First-principles data

Sb substituting for Si at the coincidence interface of Si-terminated CoSi2(111) with Ru(0001) (one solute atom per 0.86 nm², matched at 7:13 surface cells, rotated by 5.2°, Ru strained by 2% and 2%) was studied in DFT (PBEsol) (remark: not checked against measurements; an idealized interface, with no sites tried inside the Ru), where its minimum segregation energy over all sites, relative to a substitutional site in bulk CoSi2 (negative if bound) equals -0.39 eV.
Within DFT (r2SCAN), As in place of Si at the Σ3 (112)[1-10] symmetric tilt boundary of CaF2-structure CoSi2 (segregation site: most open Si, boundary area per solute atom = 1.04 nm²) (remark: not checked against measurements) is found to have an impurity segregation energy with respect to a substitutional lattice site in bulk CoSi2 (negative if bound) of -0.18 eV.
S substituting for Si at the coincidence interface of Si-terminated CoSi2(111) with Ta-terminated WC-type TaN(0001) (substituting on the most open Si site, one solute atom per 0.86 nm², matched at 7:12 surface cells, rotated by 10.9°, TaN strained by -2.2% and -2.2%) was studied in DFT (r2SCAN) (remark: not checked against measurements; an idealized interface, with no sites tried inside the TaN), where its impurity segregation energy with respect to a substitutional lattice site in bulk CoSi2 (negative if bound) equals -0.88 eV.
S substituting for Si at the coincidence interface of Si-terminated CoSi2(111) with bcc Ta(110) (substituting on the most compressed Si site, one solute atom per 1.22 nm², matched at 5:8 surface cells, rotated by 24.7°, Ta strained by 0.5% and -1.5%) was studied in DFT (r2SCAN) (remark: not checked against measurements; an idealized interface, with no sites tried inside the Ta), where its impurity segregation energy with respect to a substitutional lattice site in bulk CoSi2 (negative if bound) equals 0.30 eV.
B-for-Si substitution at the β-Si3N4(0001)/Si-terminated CoSi2(111) CSL interface (solute in place of Si, 0.7 Å away from the interface plane, areal density one solute per 0.49 nm², 4:1 cell matching, rotation angle 0°, Si3N4 in-plane strains of -1.2% and -1.2%) was studied in DFT (r2SCAN) (remark: not checked against measurements; an idealized interface, with no sites tried inside the Si3N4), where its impurity segregation energy with respect to a substitutional lattice site in bulk CoSi2 (negative if bound) equals -0.49 eV.
Cu substituting for Co at the coincidence interface of Si-terminated CoSi2(111) with Ti(0001) (substituting on the most open Co site, one solute atom per 0.86 nm², matched at 7:12 surface cells, rotated by 10.9°, Ti strained by -2.2% and -2.2%) was studied in DFT (r2SCAN) (remark: not checked against measurements; an idealized interface, with no sites tried inside the Ti; the partner has distorted; the host has moments that may be an artifact; the interface was relaxed in a higher electronic state), where its impurity segregation energy with respect to a substitutional lattice site in bulk CoSi2 (negative if bound) equals -0.01 eV.
Within RPBE, Al_Si at the CoSi2(111)/3C-SiC(111) coincidence interface with Si termination on both sides (areal solute density 1/1.10 nm⁻², commensurate 9:13 surface cells, θ = 13.9°, ε(SiC) = 1.5%, 1.5%) (remark: not checked against measurements; an idealized interface, with no sites tried inside the SiC) is found to have a minimum segregation energy over all sites, relative to a substitutional site in bulk CoSi2 (negative if bound) of -0.31 eV.
Within r2SCAN+rVV10, P substituting for Co at the coincidence interface of Si-terminated CoSi2(111) with two sheets of graphene (one solute atom per 1.10 nm², matched at 3:7 surface cells, rotated by 10.9°, graphene strained by 0.1% and 0.1%) (remark: not checked against measurements; an idealized interface, with no sites tried inside the graphene) is found to have a minimum segregation energy over all sites, relative to a substitutional site in bulk CoSi2 (negative if bound) of -1.39 eV.